DFT results

B₂GaLa₂N₂Ni (space group No. 115) by DFT (PBEsol) -> stiffness matrix element C33 288.6 GPa, stiffness matrix element C44 80.27 GPa, ν_VRH 0.273, speed of sound (longitudinal, polycrystalline) 6.082 km s⁻¹, transverse elastic wave velocity in the polycrystal 3.401 km s⁻¹, Debye temperature from elastic constants 475.7 K
Te₄V₃ (space group No. 176) by DFT (PBEsol) -> stiffness matrix element C33 116.0 GPa, stiffness matrix element C44 61.20 GPa, ν_VRH 0.246, speed of sound (longitudinal, polycrystalline) 4.068 km s⁻¹, transverse elastic wave velocity in the polycrystal 2.361 km s⁻¹, Debye temperature from elastic constants 277.2 K